Q: What does RPBE give for a near-interface N-Si2 dangling bond in the Si3N4/Si(001) system (3.0 Å into the amorphous Si3N4 from interface 1, total charge 0, reaction: N-H + H′2 → N-H′ + HH′) (remark: one path at one site in one model; not checked against measurements)?
A: The reactant-state energy measured from the neutral passivated site and a gas-phase H2 molecule at infinite separation is 0.63 eV and the saddle-point energy measured from the neutral passivated site and a gas-phase H2 molecule at infinite separation is 2.64 eV.

Q: What does DFT (r2SCAN) give for a Si dangling bond back-bonded to three C atoms near the SiO2/4H-SiC(11-20) interface (0.8 Å into the 4H-SiC from interface 1, total charge 0, reaction: Si-H + H′2 → Si-H′ + HH′) (remark: one path at one site in one model; an end point may not be fully relaxed; the same calculation in HSE06 missed its lab check)?
A: The reactant-state energy measured from the neutral passivated site and a gas-phase H2 molecule at infinite separation is 0.02 eV and the saddle-point energy measured from the neutral passivated site and a gas-phase H2 molecule at infinite separation is 2.67 eV.

Task: estimate the HISS result for a dangling bond on an N atom bonded to two Si and one Ga, near Si3N4/polar-Al0.25Ga0.75N interfaces (1.4 Å into the amorphous Si3N4 from interface 1, the metal face, (0001), of Al0.25Ga0.75N against Si3N4, total charge 0, reaction: N-H + H′2 → N-H′ + HH′) (remark: one path at one site in one model; not checked against measurements).
Answer: reactant-state energy measured from the neutral passivated site and a gas-phase H2 molecule at infinite separation 0.43 eV, saddle-point energy measured from the neutral passivated site and a gas-phase H2 molecule at infinite separation 2.40 eV and product-state energy referenced to the isolated neutral passivated defect and gaseous H2 0.44 eV